Computed values

a-Si3N4 surface (4.3 NH2 nm⁻², 4.3 NH nm⁻²), band of the antisymmetric Si-C stretch of CH3 bonded to Si (mixed with the antisymmetric Si-N stretch of N bonded to three Si; the higher in wavenumber of 2 such; one mode per cell) at the reacting site after the step N-H* + SiMe3(NMe2) → N-SiMe3* + HNMe2, 1.2 nm² cell / r2SCAN+rVV10 (remark: one small patch, and a learned potential made the glass; the product may have lower forms; less sure, as it couples to atoms that were held) / share of the assigned vibration in the band: 40 %
a-Si2N2O with 1.7 NH2/nm², 3.4 OH/nm² and 3.4 NH/nm², C atom (in C2HF3O2; bonded to 3 F and C) of reacted CF3COOH (inserted into a surface Si-N bond), coverage 0.85 per nm² / PBEsol ΔSCF on r2SCAN+rVV10 geometries (remark: not checked against measurements; one small patch, and a learned potential made the glass; the surface is metastable, as it has a lower form; other products may be lower) / C 1s core-level shift with respect to C bound to 3 F and another C in gaseous CF3COOH: -1.87 eV